{"compound": "tetragonal Ca12 La1 Sr3", "space_group": "P4/mmm", "method": "DFT (r2SCAN)", "La 5d orbital occupancy per atom": 3.0, "occupied La 5d band centre relative to E_F [eV]": -0.75, "La 4f orbital occupancy per atom": 0.037}
{"compound": "hexagonal As7 Er2 Ni12", "space_group": "P-6", "method": "DFT (r2SCAN)", "Er 5d orbital occupancy per atom": 2.4, "Ni 3d orbital occupancy per atom": 8.9, "occupied Ni 3d band centre relative to E_F [eV]": -2.15, "As 4s orbital occupancy per atom": 1.6, "occupied As 4s band centre relative to E_F [eV]": -12.68, "As 4p orbital occupancy per atom": 3.8}
{"compound": "tetragonal Ba1 Sr8", "space_group": "I4/mmm", "method": "DFT (r2SCAN)", "Ba 5p orbital occupancy per atom": 6.0, "occupied Ba 5p band centre relative to E_F [eV]": -14.77}
{"compound": "monoclinic Cu1 Pd3 Te1", "space_group": "P21/m", "method": "DFT (r2SCAN)", "Pd 4d orbital occupancy per atom": 9.4, "occupied Pd 4d band centre relative to E_F [eV]": -2.86, "Cu 3d orbital occupancy per atom": 9.8, "occupied Cu 3d band centre relative to E_F [eV]": -2.42, "Te 5s orbital occupancy per atom": 1.8, "occupied Te 5s band centre relative to E_F [eV]": -12.48}